Simulation summary

We ran optB88-vdW//rev-vdW-DF2 on decomposition of surface-bound SiCl<sub>2</sub> to SiCl* and Cl* on Ru/Si-terminated CsCl-type RuSi (110) (remark: the same calculation in rev-vdW-DF2 missed its lab check) and found that its activation energy from the adsorbed reactant is 0.58 eV and its energy of the activated complex relative to the reactant in the gas phase is -1.89 eV.
When an O atom (bonded to 3 In; 2.58 Å from the defect) at an O vacancy holding one H (charge -1; as H on metal; the missing O was bonded to 1 In, 1 Ga and 1 Zn; nearest metals Ga at 1.4 Å, In at 1.7 Å, Zn at 2.2 Å, Zn at 3.3 Å and In at 3.5 Å) in InGaZnO<sub>4</sub> (amorphous) is calculated with HSE06 on r2SCAN geometries (remark: such values missed their lab check; a learned potential made the glass; metals trap two of the electrons, and in HSE06 such forms are almost never as stable as charge +1), the ¹⁷O quadrupolar coupling constant C_Q is 5.63 MHz.
When bis(cyclopentadienyl)ruthenium adsorbed on a full inhibitor layer of 3-hexyne (bound by hexyne → C6H9* + ½ H2; 2.8 per nm²), less one molecule per cell, on TiN(100) (clean surface) (1.78 nm² cell) is calculated with r2SCAN+rVV10, the closest approach of the molecule's C to any surface Ti atom is 2.91 Å, the vertical position of the precursor's Ru atom relative to the topmost non-hydrogen atom of the unperturbed layer, positive above is 0.2 Å and the Q<sub>Bader</sub>(adsorbate) is -0.01 e.
When In–Sb bond cleavage in In(OH)<sub>2</sub>(H<sub>2</sub>O)-SbH<sub>2</sub> (a cluster model of InSb) by H<sub>3</sub>PO<sub>4</sub> in aqueous solution (3 further explicit waters, etchant at 1 mol/L, a path on which the metal first binds the new group) is calculated with PBE0-D3(BJ)/SMD//B3LYP-D4 (remark: this method missed its lab check; the metal has fewer neighbors than in many solids, so may react far more easily than its film; the metal may hold too few waters; ωB97M-V's barriers on metals are below measured ones), the overall free-energy barrier ΔG‡ (25 °C, largest climb from the reactants or any earlier minimum) is 114.4 kJ/mol and the base-10 logarithm of the per-bond Eyring rate in s⁻¹ at 25 °C and an etchant concentration of 1 mol L⁻¹ is -7.2.
We ran B3LYP-D4/C-PCM on the second transition state in the aqueous cleavage of the Ge-H bond of Ge(SiH3)F2-H (a cluster model of SiGe) by water (3 further explicit waters, in pure water, associative path; at this point: Ge-H breaks and H transfer) and found that its length of the Ge–H bond to the leaving group is 1.868 Å and its magnitude of the imaginary frequency ν‡ is 632 cm^-1.
When the electron-induced heterolytic cleavage ZrCl<sub>2</sub>Br → ZrCl<sub>2</sub>⁺ + Br⁻ in the gas phase is calculated with B2GP-PLYP-D3(BJ)//ωB97X-D3(BJ) (remark: not checked against measurements), the thermochemical threshold at 0 K is 8.66 eV.
We ran PBE0-D3(BJ) on r2SCAN+rVV10 geometries on the reaction Si-OH + H2O → Si-OH + H2O of one molecule with one Si-OH bond in amorphous SiO<sub>2</sub> (OH/Si = 1/6, modeled as Si<sub>36</sub>O<sub>75</sub>H<sub>6</sub>) (at one 1.61 Å bond picked for a low transition state, with the attacked Si bonded to 4 O, and the leaving O to 1 H and 1 Si at an angle of 120° to the bond) (remark: not checked against measurements; the glass is a bond-switching model) and found that its pre-reaction complex (PRC) formation energy from the free gas molecule and the empty glass host is -0.76 eV.
We ran ωB97M-V//ωB97X-D3(BJ) on gaseous BBrI⁻ (anion of: bromoiodoboron) and found that its ground state multiplicity M is 1.
We ran transition-state theory on PBEsol on a single Mo adatom on the Mo_0.75Co_0.25 surface alloy on Mo(110) (alloyed in the top layer only) (remark: not checked against measurements; the added element's arrangement is assumed; the prefactor is assumed, and may be tenfold off) and found that its per-path rate constant for adatom exchange with a surface atom at 25 °C is 0.057 s⁻¹, its per-path rate constant for adatom exchange with a surface atom at 100 °C is 32 s⁻¹, its per-path rate constant for adatom exchange with a surface atom at 250 °C is 45000 s⁻¹ and its per-path rate constant for adatom exchange with a surface atom at 400 °C is 2.5e+06 s⁻¹.
When interstitial F at the coincidence interface of Si-terminated CoSi2(111) with β-Si3N4(0001) (one solute atom per 0.49 nm², matched at 4:1 surface cells, rotated by 0°, Si3N4 strained by -1.2% and -1.2%) is calculated with RPBE (remark: the same calculation in r2SCAN missed its lab check; an idealized interface, with no sites tried inside the Si3N4; the fracture surfaces are metastable), the Rice-Wang strengthening energy per solute atom (positive = strengthening, negative = embrittling), solute remaining on the CoSi<sub>2</sub> surface is -1.75 eV.
We ran r2SCAN+rVV10//rev-vdW-DF2 on the reaction acac* + CH3CH2OH* → Hacac* + CH3CH2O* on Ru(0001) (Hacac: acetylacetone (enol), acac: acetylacetonate) (remark: the same calculation in rev-vdW-DF2 missed its lab check) and found that its activation barrier from reactants adsorbed at infinite separation is 0.15 eV.
When polar orthorhombic (Pca21) HfO<sub>2</sub> with Mn on 6.25% of the cation sites and compensating vacancies on 3.12% of the O sites (stress-free, one quasi-random Hf30Mn2O62 cell) is calculated with r2SCAN+rVV10 (remark: not checked against measurements), the B<sub>H</sub> is 213 GPa and the modulus of rigidity (Hill average) is 105 GPa.